Ga3 Ni4 Si1 Y2 (space group P4̄m2, no. 115), neutral Ga_{Ni} (site 1 of 3), supercell size: 30 atoms, reference: pure elements by r2SCAN => formation energy E_f -0.13 eV
As3 Ga1 In5 P3 (space group Pm, no. 6), neutral Ga_{P} (site 2 of 3), supercell size: 24 atoms, reference: pure elements by vdW-DF-cx (remark: doubtful: it includes the strain energy of another functional's geometry) => formation energy E_f 1.71 eV
Ga1 Ge4 La2 Zn3 (space group P4̄m2, no. 115), neutral v_{La}, supercell size: 30 atoms, reference: pure elements by WC (remark: doubtful: it includes the strain energy of another functional's geometry) => formation energy E_f 3.29 eV
Hf1 O8 Si1 Ti2 (space group Imm2, no. 44), neutral Si_{Ti} (site 1 of 2), supercell size: 48 atoms, reference: pure elements by PBEsol (remark: doubtful: the cell's symmetry or starting geometry may have kept it from a lower structure) => formation energy E_f 1.64 eV
Al5 Mo2 Ru1 (space group P4/mmm, no. 123), neutral Al_{Mo} (next to 12 Al), supercell size: 32 atoms, reference: pure elements by TPSS (remark: doubtful: it includes the strain energy of another functional's geometry) => formation energy E_f 0.87 eV
Mg2Rh (space group I4/mmm), neutral Rh vacancy, 27-atom cell, Mg-rich by HSE06 (remark: doubtful: it includes the strain energy of another functional's geometry) => formation energy E_f 0.54 eV
Mo2 Ta2 W1 (space group Fmm2, no. 42), neutral Ta_{W}, supercell size: 35 atoms, reference: pure elements by r2SCAN+SOC (remark: doubtful: it includes the strain energy of another functional's geometry) => formation energy E_f -0.15 eV
Ga6NAs4Sb (space group Cm), neutral As vacancy (site 2 of 4), 36-atom cell, from the pure elements by LDA (remark: doubtful: it includes the strain energy of another functional's geometry) => formation energy E_f 1.74 eV
Mo5 Nb2 V5 (space group C2/m, no. 12), neutral vanadium-on-Nb antisite, supercell size: 36 atoms, reference: pure elements by PBEsol => formation energy E_f -0.09 eV
As1 Ca2 K2 P1 (space group P4mm, no. 99), neutral Hᵢ, supercell size: 24 atoms, reference: pure elements by SevenNet-l3i5 (machine-learned potential) => formation energy E_f 0.59 eV
Pt3PdTe8 (space group C2/m), neutral Pd-on-Te antisite (site 3 of 3), 36-atom cell, from the pure elements by PBEsol (remark: doubtful: the cell, or its vacuum, may be too small for this result) => formation energy E_f 0.98 eV
Ge3 S2 Se2 Sn1 (space group R3m, no. 160), neutral Sn_{Ge} (site 3 of 3), supercell size: 32 atoms, reference: pure elements by BEEF-vdW (remark: doubtful: it includes the strain energy of another functional's geometry) => formation energy E_f -0.01 eV
Sn3GeSi8 (space group P3m1), neutral Sn vacancy (next to 3 Ge and 1 Sn), 48-atom cell, from the pure elements by PET-OMat-S (machine-learned potential) => formation energy E_f 1.15 eV
Re2 S1 Se7 W2 (space group P1, no. 1), neutral Fᵢ, supercell size: 24 atoms, reference: pure elements by rVV10 => formation energy E_f -2.12 eV
In3AlAs4 (space group P-4m2), neutral In-on-As antisite (next to 2 Al and 2 In), 32-atom cell, from the pure elements by r2SCAN (remark: doubtful) => formation energy E_f 2.70 eV
Cd3 Se1 Te4 Zn2 (space group R3m, no. 160), neutral v_{Zn} (site 1 of 2), supercell size: 40 atoms, reference: pure elements by PBEsol (remark: doubtful) => formation energy E_f 2.09 eV
La2 Rh4 Sb3 Y1 (space group P4̄m2, no. 115), neutral Rh_{Sb} (5-fold site), supercell size: 30 atoms, reference: pure elements by HSE06 (remark: doubtful: it includes the strain energy of another functional's geometry) => formation energy E_f 2.25 eV
Al1 Cu1 Ir1 Ti1 (space group F4̄3m, no. 216), neutral Cu_{Al}, supercell size: 32 atoms, reference: pure elements by PBEsol => formation energy E_f 1.55 eV
Ga3 In4 Sb7 (space group Imm2, no. 44), neutral v_{Sb} (site 7 of 7), supercell size: 28 atoms, reference: pure elements by optPBE-vdW (remark: doubtful: it includes the strain energy of another functional's geometry) => formation energy E_f 1.60 eV
Sn3Sb2As (space group I4/mmm), neutral Sn-on-As antisite, 30-atom cell, from the pure elements by PBEsol => formation energy E_f 0.18 eV
As2 Ga3 In1 P2 (space group P4̄m2, no. 115), neutral Hᵢ, supercell size: 32 atoms, reference: pure elements by MS0 (remark: doubtful: it includes the strain energy of another functional's geometry) => formation energy E_f 1.75 eV
Mo2 Te8 V1 W1 (space group P6̄m2, no. 187), neutral Moᵢ, supercell size: 36 atoms, reference: pure elements by MACE-MPA-0 (machine-learned potential) (remark: doubtful: it includes the strain energy of another functional's geometry) => formation energy E_f 1.18 eV
Pb3 S1 Se3 Sn1 (space group R3m, no. 160), neutral Se_{Pb} (site 2 of 3), supercell size: 32 atoms, reference: pure elements by PET-MAD-S 1.6 (machine-learned potential) => formation energy E_f 2.71 eV
BaPd2PAs (space group I4/mmm), neutral As vacancy, 30-atom cell, from the pure elements by mBEEF (remark: doubtful: it includes the strain energy of another functional's geometry) => formation energy E_f 1.76 eV
YRhAu2 (space group P4/mmm), neutral Ar interstitial, 32-atom cell, from the pure elements by r2SCAN => formation energy E_f 6.54 eV
Ba1 Ca3 Pd1 (space group I4mm, no. 107), neutral v_{Pd}, supercell size: 25 atoms, reference: pure elements by MACE-MPA-0 (machine-learned potential) => formation energy E_f 1.62 eV
Al1 B1 Ba2 Pd6 (space group C2/m, no. 12), neutral v_{Pd}, supercell size: 30 atoms, reference: pure elements by r2SCAN => formation energy E_f 1.36 eV
Al7 Si1 Sr2 (space group P4̄m2, no. 115), neutral Srᵢ, supercell size: 40 atoms, reference: pure elements by LDA (remark: doubtful: it includes the strain energy of another functional's geometry) => formation energy E_f 2.61 eV
V4 W3 (space group I4/mmm, no. 139), neutral vanadium-on-W antisite (8-fold site), V-rich limit, 35-atom supercell by PBEsol => formation energy E_f 0.05 eV
CuCd2GaTe4 (space group I-42m), neutral Ga-on-Cu antisite, 32-atom cell, from the pure elements by HSE06 (remark: doubtful: it includes the strain energy of another functional's geometry) => formation energy E_f 1.83 eV
Mo2Si3C5 (space group Cm), neutral H interstitial, 30-atom cell, from the pure elements by PBEsol => formation energy E_f 0.35 eV
As1 Ga3 Pt4 Sr2 (space group C222, no. 21), neutral v_{Ga} (5-fold site), supercell size: 30 atoms, reference: pure elements by PBEsol => formation energy E_f 2.11 eV